DFT results

According to DFT (r2SCAN), CuTiO₃ (copper titanate) [P1̄, triclinic] has an energy above hull of 50 meV/atom, a cohesive energy of 5.67 eV/atom and a density of 5.03 g/cm³.